surface reaction CH3I_ads → CH3_ads + I_ads on single-crystal Ni(111)
functional: rev-vdW-DF2
r(C···I) of the scissile bond in the transition structure: 2.69 Å
magnitude of the TS imaginary frequency with the slab atoms held fixed: 316 cm-1
Q_ads^TS (Bader, net): -0.05 e
zero-point vibrational energy correction to the forward reaction barrier: -0.09 eV